Simulation summary

When rhombohedral Hg2PbSe4Sn (R3m, rhombohedral) is calculated with SG4, the electronic DOS in a window of about ±0.2 eV centered on the Fermi energy is 0.213 states/eV per atom.
We ran PBEsol on cubic Mo (Fm-3m, cubic) and found that its electronic DOS in a window of about ±0.2 eV centered on the Fermi energy is 1.254 states/eV per atom and its mean Fermi speed is 5.622 10⁵ m/s.
We ran AM05 on tetragonal Al3NbPt2 (P4/mmm, tetragonal) and found that its electronic DOS in a window of about ±0.2 eV centered on the Fermi energy is 0.426 states/eV per atom.
We ran TM on monoclinic RuSi4Zr4 (C2/m, monoclinic) (shear strain of +1.2% between the [010] and [001] directions) and found that its electronic DOS in a window of about ±0.2 eV centered on the Fermi energy is 0.468 states/eV per atom.
We ran PBEsol on HfTi2C (Cmmm) and found that its electronic DOS in a window of about ±0.2 eV centered on the Fermi energy is 0.798 states/eV per atom and its mean Fermi speed is 2.836 10⁵ m/s.
We ran LDA on tetragonal CoSiSm (P4/nmm, tetragonal) (at 9 GPa) and found that its electronic DOS in a window of about ±0.2 eV centered on the Fermi energy is 3.646 states/eV per atom, its spin polarization near the Fermi level is 82.30 % and its largest atomic spin magnetic moment is 5.512 μ_B.
When hexagonal TaU2 (P6/mmm, hexagonal) is calculated with vdW-DF-cx, the electronic DOS in a window of about ±0.2 eV centered on the Fermi energy is 1.480 states/eV per atom and the mean Fermi speed is 2.125 10⁵ m/s.
We ran r2SCAN on V3PdN (Pm-3m) and found that its electronic DOS in a window of about ±0.2 eV centered on the Fermi energy is 0.912 states/eV per atom, its Hill-averaged shear modulus GH is 98.56 GPa, its Hill-averaged Young's modulus is 261.0 GPa, its elastic constant C11 is 391.8 GPa, its elastic constant C12 is 175.1 GPa and its elastic constant C44 is 92.53 GPa.
When Ba2IrO4 (I4/mmm) (+2% biaxial strain in the (001) plane, other dimensions held) is calculated with MN15-L, the electronic DOS in a window of about ±0.2 eV centered on the Fermi energy is 0.547 states/eV per atom.
When orthorhombic Hf5O2Zn2Zr (Amm2, orthorhombic) (at 16 GPa) is calculated with PBEsol, the electronic DOS in a window of about ±0.2 eV centered on the Fermi energy is 0.633 states/eV per atom.
We ran optPBE-vdW on monoclinic FeGd2MgO6 (C2/m, monoclinic) (at 6 GPa) and found that its electronic DOS in a window of about ±0.2 eV centered on the Fermi energy is 0.509 states/eV per atom, its spin polarization near the Fermi level is -100 % and its largest atomic spin magnetic moment is 6.775 μ_B.
When Rh2Ir3Pt3 (C222) is calculated with HISS, the electronic DOS in a window of about ±0.2 eV centered on the Fermi energy is 0.808 states/eV per atom.
We ran PBEsol on trigonal IrLaO6Sb (P312, trigonal) (lattice parameters set to LaTaSbO6 values) and found that its electronic DOS in a window of about ±0.2 eV centered on the Fermi energy is 0.534 states/eV per atom, its spin polarization near the Fermi level is -73.50 % and its largest atomic spin magnetic moment is 0.618 μ_B.
When hexagonal Bi2FeY6 (P-62m, hexagonal) is calculated with LDA, the electronic DOS in a window of about ±0.2 eV centered on the Fermi energy is 1.070 states/eV per atom and the largest atomic spin magnetic moment is 0.000 μ_B.
We ran GAM on tetragonal GaMn8 (I4/mmm, tetragonal) (remark: doubtful: a missing or small moment may come from starting with too little spin, or none) and found that its electronic DOS in a window of about ±0.2 eV centered on the Fermi energy is 1.359 states/eV per atom.
When Co4CuIn3 (P4/mmm) is calculated with PBEsol, the electronic DOS in a window of about ±0.2 eV centered on the Fermi energy is 0.994 states/eV per atom, the spin polarization near the Fermi level is -52.76 %, the Hill-averaged shear modulus GH is 52.82 GPa, the Hill-averaged Young's modulus is 141.8 GPa, the elastic constant C11 is 165.6 GPa and the elastic constant C12 is 141.7 GPa.